We ran DFT-r2SCAN on Mn₃Ni₅ (Cmmm, #65) and found that its interband ε_2 at 0.5 eV is 36, its interband ε_2 at 0.75 eV is 46, its interband ε_2 at 1 eV is 34, its interband ε_2 at 1.25 eV is 38, its interband ε_2 at 1.5 eV is 34 and its interband ε_2 at 2 eV is 45.

When Ga₄Ni₂RhSr (R3̄m, #166) is calculated with DFT-r2SCAN, the density of electronic states at ε_F is 0.42 per eV per atom.

When Pt₂RuTa₃ (Pmma, #51) is calculated with DFT-r2SCAN, the interband ε_2 at 3 eV is 18 and the interband ε_2 at 5 eV is 13.

When Ba₃Mo₂O₉Y (Cm, #8) is calculated with r²SCAN+U shifted to the HSE06 gap, the refractive index along the b axis at 589 nm is 1.79, the real part of the refractive index at 589 nm with the electric field 35° off the a axis is 1.65 and the n (λ = 589 nm, E at 36° to c) is 1.60.